First-principles data

vdW-DF2 gives a neutral Mg-on-Zn antisite in Mg7 Zn1 (space group P3m1) (72-atom simulation cell, Mg-rich chemical potentials) (remark: doubtful: it includes the strain energy of another functional's geometry) a formation energy of 0.09 eV.